{"compound": "Al", "space_group": "Fm-3m", "system": "Bi migration by the vacancy mechanism, on Al's site, paired with a vacancy of Al", "method": "DFT-r2SCAN", "m_Bi, lowest-energy state [μ_B]": 0, "defect-induced volume change upon relaxation, lowest-energy state [Å³]": 13.6, "nearest bismuth-aluminum separation in the lowest-energy state [Å]": 2.86}
{"compound": "Ti", "space_group": "P6₃/mmc, hexagonal", "system": "vacancy-mediated bismuth diffusion, substitutional on the Ti site, paired with V_Ti", "method": "DFT-r2SCAN", "magnetic moment of Bi at the transition state [μ_B]": 0.01, "saddle-point relaxation volume [Å³]": -0.1, "shortest Bi-Ti interatomic distance at the saddle point [Å]": 2.88}